InAl3PAs3 (space group Pmm2), neutral As-on-P antisite, 32-atom cell, from the pure elements
functional: r2SCAN+D3(BJ)
remark: doubtful: it includes the strain energy of another functional's geometry
formation energy: 0.14 eV